Calculated properties

compound & symmetry & functional & computed lowest direct bandgap [eV] \\
\hline
Cs₆OS₂ & I4/m & r²SCAN+rVV10 & 2.56 \\